orthorhombic strontium tin oxide [Pnma] by DFT-r2SCAN → vertical energy gap from the conduction band edge to the next band up 3.16 eV, smallest energy separation to the next band among states near the valence band maximum 0.00 eV, minimum eigenvalue of the hole effective-mass tensor 1.92 m_e, highest hole effective mass in any crystal direction 2.34 m_e, energy separation between the VBM and the opposite-spin valence band edge 0.00 eV, energy separation to the next band at the valence band maximum 0.00 eV
calcite lutetium orthoborate [R$\bar{3}$c] by DFT-r2SCAN → vertical energy gap from the conduction band edge to the next band up 1.43 eV, smallest energy separation to the next band among states near the valence band maximum 0.39 eV, minimum eigenvalue of the hole effective-mass tensor 1.34 m_e, highest hole effective mass in any crystal direction 2.34 m_e, energy separation between the VBM and the opposite-spin valence band edge 0.00 eV, energy separation to the next band at the valence band maximum 0.79 eV
low-temperature germanium disulphide [Fdd2] by r2SCAN+rVV10 → vertical energy gap from the conduction band edge to the next band up 0.31 eV, smallest energy separation to the next band among states near the valence band maximum 0.00 eV, minimum eigenvalue of the hole effective-mass tensor 6.61 m_e, highest hole effective mass in any crystal direction 10.12 m_e, energy separation between the VBM and the opposite-spin valence band edge 0.00 eV, energy separation to the next band at the valence band maximum 0.18 eV
HfSnO4 [P2/c] by r2SCAN+rVV10 → vertical energy gap from the conduction band edge to the next band up 1.22 eV, smallest energy separation to the next band among states near the valence band maximum 0.01 eV, minimum eigenvalue of the hole effective-mass tensor 2.49 m_e, highest hole effective mass in any crystal direction 3.48 m_e, energy separation between the VBM and the opposite-spin valence band edge 0.00 eV, energy separation to the next band at the valence band maximum 0.24 eV
SrCdS$_2$ [Pnma] by DFT-r2SCAN → vertical energy gap from the conduction band edge to the next band up 0.34 eV, smallest energy separation to the next band among states near the valence band maximum 0.00 eV, minimum eigenvalue of the hole effective-mass tensor 0.33 m_e, highest hole effective mass in any crystal direction 17.18 m_e, energy separation between the VBM and the opposite-spin valence band edge 0.00 eV, energy separation to the next band at the valence band maximum 0.04 eV
Ba(OH)I (barium hydroxide iodide) [Pnma] by DFT-r2SCAN → vertical energy gap from the conduction band edge to the next band up 0.13 eV, smallest energy separation to the next band among states near the valence band maximum 0.00 eV, minimum eigenvalue of the hole effective-mass tensor 1.55 m_e, highest hole effective mass in any crystal direction 3.41 m_e, energy separation between the VBM and the opposite-spin valence band edge 0.00 eV, energy separation to the next band at the valence band maximum 0.02 eV
Ba(N$_3$)Cl [P2$_1$/m] by DFT-r2SCAN → vertical energy gap from the conduction band edge to the next band up 0.57 eV, smallest energy separation to the next band among states near the valence band maximum 0.00 eV, minimum eigenvalue of the hole effective-mass tensor 3.96 m_e, highest hole effective mass in any crystal direction 20.15 m_e, energy separation between the VBM and the opposite-spin valence band edge 0.00 eV, energy separation to the next band at the valence band maximum 0.04 eV
hexagonal YGaO3 [P63cm] by DFT-r2SCAN → vertical energy gap from the conduction band edge to the next band up 1.18 eV, smallest energy separation to the next band among states near the valence band maximum 0.00 eV, minimum eigenvalue of the hole effective-mass tensor 2.29 m_e, highest hole effective mass in any crystal direction 5.77 m_e, energy separation between the VBM and the opposite-spin valence band edge 0.00 eV, energy separation to the next band at the valence band maximum 0.12 eV
InAlS$_3$ [P6$_1$] by r2SCAN+rVV10 → vertical energy gap from the conduction band edge to the next band up 0.36 eV, smallest energy separation to the next band among states near the valence band maximum 0.00 eV, minimum eigenvalue of the hole effective-mass tensor 1.26 m_e, highest hole effective mass in any crystal direction 6.34 m_e, energy separation between the VBM and the opposite-spin valence band edge 0.00 eV, energy separation to the next band at the valence band maximum 0.05 eV
Y2(CN2)3 [R-3c] by DFT-r2SCAN → vertical energy gap from the conduction band edge to the next band up 0.25 eV, smallest energy separation to the next band among states near the valence band maximum 0.00 eV, minimum eigenvalue of the hole effective-mass tensor 2.04 m_e, highest hole effective mass in any crystal direction 3.72 m_e, energy separation between the VBM and the opposite-spin valence band edge 0.00 eV, energy separation to the next band at the valence band maximum 0.06 eV
beta-hafnium molybdate [C2/c] by r2SCAN+rVV10 → vertical energy gap from the conduction band edge to the next band up 0.26 eV, smallest energy separation to the next band among states near the valence band maximum 0.00 eV, minimum eigenvalue of the hole effective-mass tensor 2.23 m_e, highest hole effective mass in any crystal direction 7.53 m_e, energy separation between the VBM and the opposite-spin valence band edge 0.00 eV, energy separation to the next band at the valence band maximum 0.08 eV
Li2TeCl6 [P-31m] by r2SCAN+rVV10 → vertical energy gap from the conduction band edge to the next band up 0.00 eV, smallest energy separation to the next band among states near the valence band maximum 0.60 eV, minimum eigenvalue of the hole effective-mass tensor 0.94 m_e, highest hole effective mass in any crystal direction 1.96 m_e, energy separation between the VBM and the opposite-spin valence band edge 0.00 eV, energy separation to the next band at the valence band maximum 0.69 eV
Sr$_2$Sn$_3$O$_8$ [P6$_3$mc] by DFT-r2SCAN → vertical energy gap from the conduction band edge to the next band up 1.14 eV, smallest energy separation to the next band among states near the valence band maximum 0.00 eV, minimum eigenvalue of the hole effective-mass tensor 6.72 m_e, highest hole effective mass in any crystal direction 15.99 m_e, energy separation between the VBM and the opposite-spin valence band edge 0.00 eV, energy separation to the next band at the valence band maximum 0.06 eV
MgPo (magnesium polonide) [F$\bar{4}$3m] by DFT-r2SCAN → vertical energy gap from the conduction band edge to the next band up 3.93 eV, smallest energy separation to the next band among states near the valence band maximum 0.00 eV, minimum eigenvalue of the hole effective-mass tensor 0.85 m_e, highest hole effective mass in any crystal direction 0.85 m_e, energy separation between the VBM and the opposite-spin valence band edge 0.00 eV, energy separation to the next band at the valence band maximum 0.00 eV
RbAlP [C2/m] by DFT-r2SCAN → vertical energy gap from the conduction band edge to the next band up 1.15 eV, smallest energy separation to the next band among states near the valence band maximum 1.12 eV, minimum eigenvalue of the hole effective-mass tensor 0.25 m_e, highest hole effective mass in any crystal direction 2.04 m_e, energy separation between the VBM and the opposite-spin valence band edge 0.00 eV, energy separation to the next band at the valence band maximum 1.33 eV
Lu$_3$AlO$_6$ [R$\bar{3}$] by DFT-r2SCAN → vertical energy gap from the conduction band edge to the next band up 0.57 eV, smallest energy separation to the next band among states near the valence band maximum 0.03 eV, minimum eigenvalue of the hole effective-mass tensor 2.44 m_e, highest hole effective mass in any crystal direction 3.37 m_e, energy separation between the VBM and the opposite-spin valence band edge 0.00 eV, energy separation to the next band at the valence band maximum 0.30 eV
MgBe$_2$P$_2$ [P$\bar{3}$m1] by r2SCAN+rVV10 (remark: or more) → vertical energy gap from the conduction band edge to the next band up 5.00 eV